1. gas-phase dissociation MgCp(SiMe3) → MgCp + SiMe3: PBE0-D3(BJ)//ωB97X-D3(BJ) (remark: not checked against measurements) bond dissociation energy at 0 K 2.35 eV
2. gas-phase dissociation W(C2Me2)(CO)5 → W(C2Me2)(CO)4 + CO, C2Me2: 2-butyne: r2SCAN-D4//ωB97X-D3(BJ) (remark: not checked against measurements) bond dissociation energy at 0 K 0.96 eV
3. gas-phase dissociation AlMe2(hmds) → AlMe2 + hmds, hmds: bis(trimethylsilyl)amido: ωB97M-V//ωB97X-D3(BJ) (remark: not checked against measurements) bond dissociation energy at 0 K 4.97 eV
4. gas-phase dissociation Pd(allyl)2 → Pd(allyl) + allyl: CCSD(T)//ωB97X-D3(BJ) (remark: not checked against measurements) bond dissociation energy at 0 K 3.26 eV
5. gas-phase dissociation La(vinyl)3 → La(vinyl)2 + C2H3: ωB97M-V//ωB97X-D3(BJ) (remark: not checked against measurements) bond dissociation energy at 0 K 3.46 eV
6. the gas-phase dissociation Ti(CH2tBu)Cl3 → TiCl3 + CH2tBu: ωB97M-V//ωB97X-D3(BJ) (remark: not checked against measurements) bond dissociation energy at 0 K 2.03 eV
7. gas-phase dissociation Co(EtCp)F → Co(EtCp) + F: B2GP-PLYP-D3(BJ)//ωB97X-D3(BJ) (remark: not checked against measurements) bond dissociation energy at 0 K 5.08 eV
8. gas-phase dissociation Pt(CO)3(CNMe) → Pt(CO)3 + CNMe, CNMe: methyl isocyanide: B2GP-PLYP-D3(BJ)//ωB97X-D3(BJ) (remark: not checked against measurements) bond dissociation energy at 0 K 1.00 eV
9. gas-phase dissociation Sc(iPr)Cl2 → Sc(iPr)Cl + Cl: ωB97M-V//ωB97X-D3(BJ) (remark: not checked against measurements) bond dissociation energy at 0 K 5.35 eV
10. gas-phase dissociation Hf(SiCl3)(NMe2)3 → Hf(NMe2)3 + SiCl3: PBE0-D3(BJ)//ωB97X-D3(BJ) (remark: not checked against measurements) bond dissociation energy at 0 K 3.49 eV
11. gas-phase dissociation Ge(OH)(iPr-amd) → Ge(OH) + iPr-amd, iPr-amd: N,N'-diisopropylacetamidinato: ωB97M-V//ωB97X-D3(BJ) (remark: not checked against measurements) bond dissociation energy at 0 K 3.71 eV
12. gas-phase dissociation ZrCl₃(hmds) → ZrCl₃ + hmds, hmds: bis(trimethylsilyl)amido: B2GP-PLYP-D3(BJ)//ωB97X-D3(BJ) (remark: not checked against measurements) bond dissociation energy at 0 K 4.94 eV
13. the gas-phase dissociation SnMe2(NMe2) → SnMe2 + NMe2: CCSD(T)//ωB97X-D3(BJ) (remark: not checked against measurements) bond dissociation energy at 0 K 1.62 eV
14. gas-phase dissociation TiCp(OH)2 → Ti(OH)2 + Cp: CCSD(T)//ωB97X-D3(BJ) (remark: not checked against measurements) bond dissociation energy at 0 K 4.23 eV
15. gas-phase dissociation NbF5(NHMe2) → NbF5 + HNMe2: B2GP-PLYP-D3(BJ)//ωB97X-D3(BJ) (remark: not checked against measurements) bond dissociation energy at 0 K 1.45 eV
16. ScCl₃(thf) → ScCl₃ + thf in the gas phase, thf: tetrahydrofuran: B2GP-PLYP-D3(BJ)//ωB97X-D3(BJ) (remark: not checked against measurements) bond dissociation energy at 0 K 1.79 eV